HSE03 predicts that AlCo3WTi2Ge2 [Pm, No. 6] has a density of states within about 0.2 eV of the Fermi level of 0.338 states/eV per atom, a spin polarisation near the Fermi level of 4.75 % and a largest spin moment on one atom of 1.673 μB. r2SCAN predicts that TaAs [I41md, No. 109] (applied [110]–[001] shear of +3.6%) has an energy relative to the unstrained cell of 6.226 meV/atom and a shear stress of 3.288 GPa. DD-r²SCANH predicts that AuS2Cl [C2221, No. 20] (-1% strain applied along the [100] axis) has an onset of strong absorption (10 per μm) of 2.261 eV, a reflectance at 589 nm of 32.87 %, a refractive index at 589 nm of 3.681, an extinction coefficient at 589 nm of 0.143, a refractive index at 193 nm of 2.174 and an extinction coefficient at 193 nm of 1.000. PBE0 predicts that PbGe2Cl6 [C2/m] has a calculated smallest direct gap of 4.362 eV.